| Compound | Symmetry | Functional | Remark | Density [g/cc] |
|---|---|---|---|---|
| Al4FeO7 | Cmcm | r²SCAN+U | elastically unstable | 3.34 |
| AuBaSr4 | C2/c | r²SCAN | - | 3.71 |
| SrBi4Fe4TiO15 | Cm | r²SCAN+U | - | 7.04 |
| CaNiOTe | P21/m | r²SCAN | - | 5.45 |
| TiTaSn | I4/mmm | r²SCAN | - | 9.88 |
| Ga3InY2 | Fmmm | r²SCAN | - | 6.23 |
| CuMnP2Se6 | C2 | r²SCAN+rVV10 | - | 4.80 |
| Ni2Sn2Th | P4/nmm | r²SCAN | - | 9.90 |